Computed values

Pb3Sn2SeTe4 in I4mm, No. 107, +2.4% uniaxial strain along [100], other dimensions held by r2SCAN+rVV10 => strain energy Es 4.607 meV atom⁻¹, axial stress under uniaxial loading (tensile positive) 1.855 GPa
Li2CdSiSe3Te in Cm, No. 8 by HSE06 => mean Li–neighbor distance (4 nearest neighbors) 2.581 angstrom
Ir2Cu2Ag in C2/m, No. 12 by r2SCAN => Ag-site bond length averaged over the 12 nearest neighbours 2.720 angstrom
Sr5Ca3N4Se in Cm by r2SCAN+D3(BJ)-ATM => atomic volume 25.3 Å3/atom